{"compound": "Σ3 [1-10](112) symmetric tilt grain boundary in fcc Ir", "method": "r2SCAN", "remark": "not checked against measurements", "work of separation [J/m^2]": 4.98}